The reaction O-B(OEt)2* + H2O → O-B(OH)(OEt)* + EtOH (co-reactant's ligand exchange; following O-H* + B(OEt)3 → O-B(OEt)2* + EtOH; the grafted B is bonded to one O of the surface) on (101) surface of α-cristobalite SiO2 with 4.9 Q³ silanols per nm² (1.63 nm² surface cell) was studied in rev-vdW-DF2//r2SCAN+rVV10 (remark: not checked against measurements), where its adsorption energy E_ads of the reactant (negative = exothermic) equals -0.68 eV, its E(separated products) − E(separated reactants) equals 0.31 eV, its net energy change from isolated reactants to isolated products at the most favorable site examined equals 0.12 eV, its ΔE_rxn from separated reactants to products still adsorbed on the surface equals -0.54 eV and its desorption energy E_des of the gaseous product equals 0.86 eV. Within r2SCAN+rVV10, the reaction GeCl4(g) → GeCl3* + Cl* (dissociative adsorption) at the two atoms of the upper terrace's last dimer (bare Si and bare Si) on otherwise H-covered Si(001)-2×1 with rebonded SB steps (4.73 nm² cell) (remark: not checked against measurements) is found to have an E_ads before reaction (negative = bound) of -0.36 eV and an energy change on going from the separated reactants to the product of -3.18 eV. The etch step (*Ge)2(*GeH)GeI + I(g) → (*Ge)2GeI2 + *GeH• (I• breaking the Ge-Ge dimer bond) on Ge(100)-(2×1), with one H on each dimer atom (1.28 nm² cell) was studied in rev-vdW-DF2//r2SCAN+rVV10 (remark: not checked against measurements; the radical is already chemically bound; without the halogen atom's spin-orbit coupling), where its E_ads before reaction (negative = bound) equals -1.07 eV. Within rev-vdW-DF2//r2SCAN+rVV10, the etch step (*N)2GeF2 + HCl(g) → (*N)GeClF2 + *NH (HCl breaking the Ge-N back bond; once the site has reacted with 1 HF; Ge in place of the reacting Si atom; the site also has a dative bond to *NH2) on (0001) face of beta-Si3N4 carrying 6.0 NH2 and 6.0 NH groups per square nanometer (1.50 nm² supercell) (remark: not checked against measurements; a proton is already shared or passed in the adsorbed state) is found to have an adsorption energy E_ads before reaction (negative = exothermic) of -1.12 eV.